Simulation summary

compound	space group	method	result
monoclinic ZrO(O$_{2}$)	P2$_{1}$/m, no. 11	r2SCAN with independent particles and G0W0's gap	Abbe number 57.1; spread of the onset of absorption between polarisations 0.14 eV; electronic permittivity by independent particles 3.68; limiting solar efficiency of a film 500 nm thick 0.0 %; absorption coefficient at 230 nm 0.00 per μm
CaGeO3	I41/a	r2SCAN with independent particles and HSE06's gap	Abbe number 48.2; spread of the onset of absorption between polarisations 0.06 eV; electronic permittivity by independent particles 3.24; absorption coefficient at 589 nm 0.00 per μm
Tl4MgNb2O8	C2/m	r2SCAN with independent particles and HSE06's gap	Abbe number 14.1; spread of the onset of absorption between polarisations 0.58 eV; electronic permittivity by independent particles 4.37; limiting solar efficiency of a film 500 nm thick 1.7 %; absorption coefficient at 589 nm 0.00 per μm
monoclinic CsAl$_{3}$Te$_{5}$	P2$_{1}$/c, no. 14	r2SCAN+rVV10 with independent particles and HSE06's gap	Abbe number 9.6
FrH	Fm-3m	r2SCAN with independent particles and HSE06's gap	Abbe number 9.0; spread of the onset of absorption between polarisations 0.00 eV; electronic permittivity by independent particles 3.14; limiting solar efficiency of a film 500 nm thick 6.8 %; absorption coefficient at 589 nm 0.00 per μm
hexagonal Rb$_{3}$MgTiBr$_{9}$	P6$_{3}$22, no. 182	r2SCAN with independent particles and HSE06's gap	Abbe number 6.7; spread of the onset of absorption between polarisations 0.01 eV; electronic permittivity by independent particles 3.61; limiting solar efficiency of a film 500 nm thick 5.3 %; absorption coefficient at 589 nm 0.00 per μm
triclinic Mg$_{2}$AsI$_{6}$F	P$\bar{1}$, no. 2	r2SCAN with independent particles and HSE06's gap	Abbe number 7.9; spread of the onset of absorption between polarisations 0.15 eV; electronic permittivity by independent particles 4.81; limiting solar efficiency of a film 500 nm thick 2.5 %; absorption coefficient at 589 nm 0.00 per μm
cubic Cu$_{12}$Ti$_{5}$O$_{16}$	I23, no. 197	r2SCAN with independent particles and HSE06's gap	Abbe number 14.4; spread of the onset of absorption between polarisations 0.00 eV; electronic permittivity by independent particles 3.49; limiting solar efficiency of a film 500 nm thick 0.9 %; absorption coefficient at 589 nm 0.00 per μm